DFT results

HSE06-D3(BJ)//r2SCAN+rVV10 gives the etch reaction MnCl2(s) + CH3SH(g) → MnCl(SCH3)(g) + HCl(g) of periodic bulk crystal of MnCl2 (R-3m) (remark: only r2SCAN+rVV10 has a lab check's verdict) an overall reaction energy per atom removed of 3.13 eV.
transition-state theory on PBEsol with r2SCAN+rVV10's prefactor gives a single Sn adatom at a type-A step edge (square microfacet) of Ag(111) (remark: the same calculation in r2SCAN+rVV10 missed its lab check on barriers; only a scale, as the barrier is under 3 kT) a rate per path of hopping on the terrace (25 °C) of 1.2e+11 s⁻¹, a rate per path of hopping on the terrace (100 °C) of 2e+11 s⁻¹, a rate per path of hopping on the terrace (250 °C) of 3.6e+11 s⁻¹ and a rate per path of hopping on the terrace (400 °C) of 4.9e+11 s⁻¹.
PBEsol on rescaled r2SCAN geometries predicts that a free-standing 1.88 nm thick (112) film of Al3Hf (I4/mmm) (D022 structure, 8 atomic layers, 300 K, current along [1-10]) (remark: not checked against measurements) has a ballistic conductance per width of 7.35 G₀/nm, a ballistic conductance per cross-sectional area of 0.304 ×10¹⁵ S/m², a ratio to the bulk's ballistic conductance per area of 0.656 and a ratio to the bulk's conductivity (at the same constant relaxation time) of 0.393.
r2SCAN+rVV10 predicts that wz-AlN:Zn,Sn with 8.33% Zn and 8.33% Sn as percentages of all cation sites (zero pressure, single Al40Zn4Sn4N48 SQS realization, uniform (no nucleation or domain walls) switching through the layered hexagonal structure) (remark: this method missed its lab check; real films switch at far lower fields) has an intrinsic coercive field from the path's steepest slope (forward) of 30.2 MV/cm and an intrinsic coercive field from the path's steepest slope (backward) of 30.1 MV/cm.